Computed values

With HSE06 + one-dimensional multiphonon theory, we obtain for a defect pair of substitutional Pt and substitutional Se in diamond cubic Si in Fd-3m (spin-polarized, total moment 1 μB at charge state +1 and 2 μB at charge state 0) (remark: the spin is unsure; from an extrapolated curve; other routes probably dominate; such values missed their lab check badly, and real capture can be far faster) an electron trapping cross-section at room temperature, direct multiphonon mechanism, trap charge +1 before capture of 1.1e-16 cm², an electron trapping cross-section at 150 K, direct multiphonon mechanism, trap charge +1 before capture of 1.2e-17 cm², an electron trapping cross-section at 450 K, direct multiphonon mechanism, trap charge +1 before capture of 3.6e-16 cm², an electron capture coefficient Cn at room temperature by direct multiphonon capture, initial charge state +1 of 2.2e-09 cm³/s, a local Arrhenius activation energy of the electron-capture cross-section σn at about 300 K, trap charge +1 before capture of 0.08 eV and a hole capture cross-section σp at room temperature via direct multiphonon emission, defect charge q = 0 before capture of 7.1e-22 cm².

With rev-vdW-DF2 on r2SCAN+rVV10 geometries, we obtain for the reaction Ge-O + HCl → Ge-Cl + H-O of one molecule with one Ge-O bond in GeO2 in non-crystalline form (site-averaged over 3 representative bonds) (remark: barely checked against measurements; a learned potential made the glass; probably about 0.2 eV too low, to judge by coupled cluster on molecules; at some sites the attacked bond doesn't fully break; a higher saddle may lie on the way; at some sites a higher saddle may lie on the way) an energy of the activated complex relative to the free gas and the bare glass of 0.67 eV and a barrier to reaction from the molecule's energetically most favourable state beside the bond of 0.90 eV.

Calculations on an O atom (bonded to 1 H at 0.97 Å, 1 Zn at 2.02 Å, 1 In at 2.18 Å and 1 Hf at 2.30 Å; bonded to the added H; 0.1 Å into the amorphous InGa3Zn2O8 from the interface) at a Ga vacancy with added H (charge +1; spin moment 1 μB; 1.4 Å into the amorphous InGa3Zn2O8 from the interface) in a stack of a-HfO2/a-InGa3Zn2O8 stack with HSE06 ΔSCF (remark: atoms' shifts narrowly missed their lab check; one small model of the interface; the mean of any spin-split line; includes a wider rearrangement of the stack; atoms move off their sites; the passivant doesn't stay bonded at the defect) yield a change in the same atom's O 1s binding energy on introducing the defect of 2.31 eV.

Calculations on Cd on Si's site in 4H-SiC in P63mc (4H polytype, charge 0, spin 1, on the hexagonal site of Si, about Cs symmetry, nucleus: Si with 4 C at 1.85 to 1.89 Å, 1.85 Å from the atom with the most spin, mean of 2 alike) with PBEsol on HSE06 geometries yield a Voronoi spin population of the atom of 0.014 electrons.

With TASK, we obtain for an O vacancy near the interface between amorphous Al2O3 and monolayer WSe2, Al2O3 on top (distance to interface 2 = 2.1 Å, in a-Al2O3, Al coordination number 3) (remark: one site in one model; one charge is only metastable; the same calculation in HSE06 missed its lab check) a Fermi level at the +1/0 charge-state crossover, relative to the monolayer WSe2 VBM of -0.54 eV.

Calculations on the reaction Al(CH3CH(CH2)CH3)2(dmap)* → Al(CH3CH(CH2)CH3)(dmap)* + CH3CH(CH2)CH3* on Al/Cu-terminated η2-CuAl(001) (axes b < c < a) (dmap: 1-dimethylamino-2-propoxide) with RPBE//rev-vdW-DF2 yield an activation barrier relative to the adsorbed reactant of 0.20 eV and an apparent activation energy relative to the gas-phase reactant of 0.09 eV.

Calculations on a Zn atom (bonded to 5 O and 1 H; to 6 O without the defect; 1.72 Å from the defect) at interstitial H (charge -1; as H on metal; nearest metals Zn at 1.7 Å, Zn at 1.7 Å, Zn at 2.6 Å, Zn at 2.7 Å and Zn at 2.9 Å) in amorphous ternary oxide containing indium and zinc in a mole ratio of 1 to 2 with r²SCAN (remark: not checked against measurements; a learned potential made the glass; usually not the lowest form at this charge; includes a lasting rearrangement of the glass; without the cell's charged background, about 0.2 eV higher per unit of positive charge; with the core hole its sign may differ) yield an initial-state Zn 1s core-level shift (CLS) from the mean Zn binding energy in the defect-free film of 0.19 eV and a Zn 1s binding energy shift in the initial-state approximation, relative to the same atom without the defect of 0.23 eV.

With HSE06 on r2SCAN geometries, we obtain for a Zn atom (bonded to 4 O; 2.55 Å from the defect) at interstitial H (charge +1; as a hydroxyl; nearest metals Zn at 2.5 Å, Zn at 2.6 Å, Zn at 2.6 Å, Zn at 2.7 Å and Zn at 2.7 Å) in amorphous Ga-Zn oxide (Ga:Zn = 1:5) (remark: such values missed their lab check; a learned potential made the glass; includes a lasting rearrangement of the glass) a zinc-67 quadrupolar coupling C_Q of 37.5 MHz.

Calculations on an unsupported (-111) nanosheet comprising 6 cationic layers of m-ZrO2 (P21/c) (1 substitutional Zn (surface-layer Zr site) and 1 V_O per 44 Å² supercell, clean slab) with r2SCAN on r2SCAN+rVV10 geometries (remark: not checked against measurements) yield an incorporation energy of Zn from wurtzite ZnO, with monoclinic ZrO2 as by-product of 0.411 eV per Zn and a vacuum-level offset of the doped film minus that of the undoped film (dopant-side face relative to the opposite face) of 0.08 eV.

Calculations on an O atom (bonded to 2 Ga and 1 Zn; 2.80 Å from the defect) at an O vacancy holding one H (charge +1; as H on metal; the missing O was bonded to 2 Ga and 2 Zn; nearest metals Ga at 1.8 Å, Ga at 1.9 Å, Zn at 2.5 Å, Zn at 2.7 Å and Zn at 3.3 Å) in a-InGaZnO (In:Ga:Zn = 1:1:4) with r²SCAN (remark: such values missed their lab check; a learned potential made the glass; includes a lasting rearrangement of the glass) yield a ¹⁷O quadrupolar coupling constant C_Q of 5.80 MHz and an asymmetry parameter η of the electric field gradient tensor of 0.07.

Calculations on the cleavage of the Y–O bond by aqueous F⁻ in the Y(OH)F(H2O)-OY(OH)2(H2O) cluster model of Y2O3 (extra explicit waters: 3, etchant: 1 M, path: new group binds to the metal first) with ωB97M-V/SMD//B3LYP-D4 (remark: this method missed its lab check; includes the metal's uptake of water; the metal may hold too few waters; forms with a further bridge, which can be much lower, were left out) yield a Gibbs free energy of the reactant complex relative to the separated reactants at 25 °C of -61.9 kJ mol⁻¹, a Gibbs free energy of the first transition state (Y-F bond formation) relative to the separated reactants at 25 °C of -38.8 kJ mol⁻¹ and a G(product complex) − G(separated reactants) at 25 °C of -45.4 kJ mol⁻¹.

Calculations on a defect pair of a Ca-on-Al substitution and a Ge-on-Al substitution in wurtzite AlN (charge -1, spin 1/2, about C1 symmetry, nucleus: N with 3 Al at 1.88 to 1.90 Å and 1 Ge at 2.00 Å, 2.0 Å from the atom with the most spin) with DD-PBE0 on HSE06 geometries (remark: this charge is never the stable one) yield a ¹⁴N isotropic hyperfine coupling constant of 73.5 MHz, a nitrogen-14 anisotropic hyperfine parameter (A∥ − a)/2 of 6.25 MHz, a ¹⁴N NQCC of 1.45 MHz and a Voronoi spin population of the atom of 0.143 electrons.